bare Mo(110), full inhibitor layer of hexafluoroacetylacetone (enol) (bound by Hhfac → C5HO2F6* + ½ H2), 1.54 nm² cell, 2.6 molecules per nm² | r2SCAN+rVV10 | diameter of the largest gap after removing the most weakly bound molecule: 3.6 Å | fractional coverage based on van der Waals radii: 0.97 | largest opening diameter: 1.3 Å | average elevation of the molecules' outermost atoms above the surface: 4.6 Å